First-principles data

the reaction chd* → cyclo[CH2CHCHCHCHCH]* + H* on Si-terminated TiSi(210) (axes b < c < a), chd: 1,3-cyclohexadiene
functional: r²SCAN+rVV10//rev-vdW-DF2
remark: not checked against measurements
reaction energy (each species adsorbed separately): 0.38 eV

tetragonal MgF2, P interstitial
functional: hybrid DFT (HSE06)
distance from the P atom to its nearest neighbour, F (charge +5): 1.61 Å
distance from the P atom to its nearest neighbour, F (charge +3): 1.57 Å
distance from the P atom to its nearest neighbour, F (charge +2): 1.67 Å
distance from the P atom to its nearest neighbour, F (charge +1): 1.82 Å
distance from the P atom to its nearest neighbour, F (charge 0): 1.64 Å
distance from the P atom to its nearest neighbour, F (charge -1): 1.74 Å

the third intermediate in the aqueous cleavage of the Si-N bond of Si(NHSiH3)2F-NHSiH3 (a cluster model of silicon nitride) by water (helped by H2SO4), 3 further explicit waters, etchant at 1 mol/L, its parts already together, associative path; at this point: adduct
functional: B3LYP-D4/C-PCM
Si-N distance (bond to the leaving group): 1.962 Å

SiF3CH3 adsorbed on the Si-terminated (10-11) surface of hexagonal MoSi2
functional: detailed balance with unit sticking on r²SCAN+rVV10//rev-vdW-DF2
remark: the same calculation in rev-vdW-DF2 missed its lab check on binding energies
log10 of the desorption rate constant in s⁻¹ (200 °C): 12.3
log10 of the desorption rate constant in s⁻¹ (300 °C): 12.8
log10 of the desorption rate constant in s⁻¹ (400 °C): 13.0

N on O's site in a stack of amorphous Al2O3 between TaN(001) electrodes with 4.8 more O per nm², 8.8 Å from the electrode's outer plane at interface 1, in the amorphous Al2O3, at a site bonded to 3 Al, 8.0×10¹³ per cm²
functional: LAK
remark: one site in one model
charge state at the electrode's Fermi level: -1 e
number of Bader electrons that the electrode gains from the defect: -0.40
Bader charge of the N atom: -2.45 e

Ti2N (space group P42/mnm), substitutional Ag on the N site
functional: DFT (r2SCAN)
magnetic moment of Ag: 0.0 μB
relaxation volume: 17.1 Å³
shortest Ag-Ti distance: 2.24 Å

pre-reactive complex for the protonolysis reaction MoO2I2 + N2H4 → MoO2(NH2NH)I + HI in the gas phase, spin multiplicity 1
functional: PW6B95-D3(BJ)//ωB97X-D3(BJ)
remark: not checked against measurements
enthalpy at 298 K relative to the separated reactants: -66.6 kJ/mol

(110) surface of molybdenum with a 2×1 superstructure of oxygen in threefold hollows at half-monolayer coverage, surface Mo atom (bonded to 10 Mo, and to F of the adsorbate; 1.1 Å below the adsorbate-free surface's top heavy atom) beside reacted MoF6 (split into F4Mo (on Mo and O) and 2 × F (on Mo)), coverage = 0.89/nm2
functional: r²SCAN on r²SCAN+rVV10 geometries
remark: other products may be lower
Bader charge of Mo (ground state): 0.39 e
Bader charge of Mo (with the core hole, counting its charge): -0.04 e

TaCl5 on a chlorinated rutile TiO2(110) slab with 2.6 terminal and 2.6 bridging Cl per square nanometre, molecularly adsorbed at 0.87 per nm²
functional: r²SCAN+rVV10
net Bader charge on the adsorbate: -0.01 e
vacuum level shift on adsorption: 0.10 eV

Si(100)-(2×1), with one H on each dimer atom, C atom (in C5H6F3O2; bonded to 2 C and O) of reacted trifluoroacetylacetone (enol) (turned into C5H6F3O2 (with H from the slab, on Si)), coverage 0.85 per nm²
functional: r²SCAN+rVV10
remark: other products may be lower
shortest bond length C-C: 1.34 Å
longest bond length C-C: 1.49 Å
bond length C-O: 1.35 Å
height above the adsorbate-free surface's top heavy atom: 4.0 Å

the gas-phase ligand exchange Nb(CH3)3Cl2 + Al(CH3)3 → Nb(CH3)4Cl + Al(CH3)2Cl
functional: ωB97X-D3(BJ)
reaction entropy at 298 K and 1 bar: -6.7 J/(mol K)
zero-point contribution to the reaction enthalpy: 4.3 kJ/mol

Ti (space group P63/mmc), in tension along [10-10], other stresses relaxed
functional: RPBE
remark: in r2SCAN the structure is unstable, or nearly so, even before it's strained; sensitive to the electronic smearing
true tensile stress (at 15% tensile strain): 10.2 GPa
true tensile stress (at 17.5% tensile strain): 10.9 GPa
true tensile stress (at 20% tensile strain): 11.2 GPa
true tensile stress (at 22.5% tensile strain): 11.2 GPa
true tensile stress (at 25% tensile strain): 10.7 GPa

rutile-phase TiO2 with 1 substitutional Hf on the Ti sublattice per 8-formula-unit supercell, (110)-oriented film under -2% epitaxial strain, C2/m symmetry, axes of the ideal rutile cell, a ≤ b
functional: PBEsol on r²SCAN+rVV10 geometries
remark: not checked against measurements; for one orientation of the dopants
mean Born effective charge of Ti along a: 6.06 e
mean Born effective charge of Ti along b: 6.06 e
mean Born effective charge of Ti along c: 7.38 e
mean Born effective charge of Hf along a: 5.92 e
mean Born effective charge of Hf along b: 5.92 e
mean Born effective charge of Hf along c: 6.98 e

single copper solute atom on a substitutional site 0.7 Å below the (10-10) surface of ruthenium
functional: r²SCAN+rVV10 on rescaled rev-vdW-DF2 geometries
remark: the same calculation in rev-vdW-DF2 missed its lab check on pure metals
substitution energy (Cu taken from solid Cu, Ru returned to solid Ru): 0.25 eV
segregation energy (from the like site 4.6 Å deep, negative if this site is favored): -0.60 eV

Pd3Bi2S2 (space group C2/m), r2SCAN structure, axes c < b < a
functional: hybrid DFT (HSE06)
product ρλ of resistivity and mean free path (constant mean free path, from the conductivity's mean over directions): 24.6 ×10⁻¹⁶ Ω m²

intermediate in the aqueous oxidation of the Si-H bond of Si(SiH3)(SnH3)(OH)-H (a cluster model of SiGeSn) by HO2⁻, 3 further explicit waters, etchant at 1 mol/L, multistep oxidation; at this point: adduct
functional: ωB97M-V/SMD//B3LYP-D4
Si-H Wiberg bond order (bond to the leaving group): 0.75
intrinsic atomic orbital charge on the central Si: 0.79 e
intrinsic atomic orbital charge on the leaving H: -0.27 e